Computed values

According to PBEsol, the band of the Si-O stretch of O bonded to Hf and Si (mixed with the Si-O stretch of OH bonded to Si; the higher in wavenumber of 2 such; one mode per cell) at the reacting site after the step O-H* + (O)2Hf(C5H5)(NMe2)* → (O)3Hf(C5H5)* + HNMe2 (earlier: HfCp(NMe2)3 binds at O-H and loses NMe2 as HNMe2, then the grafted group loses NMe2 as HNMe2 to another O-H) on amorphous SiO2 surface carrying 4.1 × 10¹⁴ OH/cm² (computational cell 1.5 nm² in area) (remark: not checked against measurements; one small patch, and a learned potential made the glass; the product may have lower forms) has a per-cell infrared absorption intensity for light polarized normal to the surface of 110 km/mol.